With PET-OMat-S (machine-learned potential), we obtain for Ti4Pt3NiGe4 (space group R3m) a lowest zone-center optical phonon frequency (negative if imaginary) of 53.23 cm⁻¹. Calculations on Ni3Si (trinickel silicide) (space group #221) with DFT-r2SCAN yield a lowest zone-center optical phonon frequency (negative if imaginary) of 211.2 cm⁻¹. With DFT-PBEsol, we obtain for zinc-blende ZnSe (ε_[111] = -2%, uniaxial) a lowest zone-center optical phonon frequency (negative if imaginary) of 211.9 cm⁻¹. With DFT-PBE, we obtain for SnPbCl4 (space group #166) a lowest zone-center optical phonon frequency (negative if imaginary) of -32.03 cm⁻¹. With GFN1-xTB (tight binding), we obtain for Al4SbPAs2 (space group #6) (ε_[001] = +1.5%, uniaxial) a lowest zone-center optical phonon frequency (negative if imaginary) of -32.65 cm⁻¹. With MACE-MPA-0 (machine-learned potential), we obtain for Al2NP (space group #156) (-1.5% (10-10) biaxial strain) a lowest zone-center optical phonon frequency (negative if imaginary) of 160.4 cm⁻¹. With PBE+D4, we obtain for GaAs (space group P63mc) (on the lattice of GaP) a lowest zone-center optical phonon frequency (negative if imaginary) of 29.74 cm⁻¹. Calculations on Al2LaScO6 (space group #164) with DFT-PBE yield a lowest zone-center optical phonon frequency (negative if imaginary) of 103.7 cm⁻¹, a one-third of the trace of the high-frequency dielectric tensor of 4.180, an orientationally averaged refractive index in the long-wavelength limit of 2.044 and an optical birefringence (extraordinary minus ordinary) of -0.043. Calculations on Sr2H2ClBr (space group #99) (pressurized to 4 GPa) with PET-OMAD-S (machine-learned potential) yield a lowest zone-center optical phonon frequency (negative if imaginary) of 98.06 cm⁻¹. With PET-OMat-S+D3(BJ) (machine-learned potential), we obtain for AlBNAs (space group #187) a lowest zone-center optical phonon frequency (negative if imaginary) of -131.4 cm⁻¹. Calculations on Ni2YGe2 (space group #139) with DFT-PBE yield a lowest zone-center optical phonon frequency (negative if imaginary) of 66.73 cm⁻¹. With PET-MAD-S 1.6 (machine-learned potential), we obtain for Sn3Ge2Si (space group #8) a lowest zone-center optical phonon frequency (negative if imaginary) of 52.96 cm⁻¹. Calculations on SnGe3 (space group P-3m1) (+1.6% biaxial strain in the (0001) plane) with DFT (LDA) yield a lowest zone-center optical phonon frequency (negative if imaginary) of 40.57 cm⁻¹. Calculations on CdYPd (space group P-62m) with DFT-PBEsol yield a lowest zone-center optical phonon frequency (negative if imaginary) of 69.03 cm⁻¹. With DFT-PBEsol, we obtain for ZnMgSSe (space group #156) a lowest zone-center optical phonon frequency (negative if imaginary) of 68.70 cm⁻¹. With MACE-MPA-0 (machine-learned potential), we obtain for NbScH2 (space group #47) (ε_[100] = +1.6%, uniaxial) a lowest zone-center optical phonon frequency (negative if imaginary) of 118.3 cm⁻¹.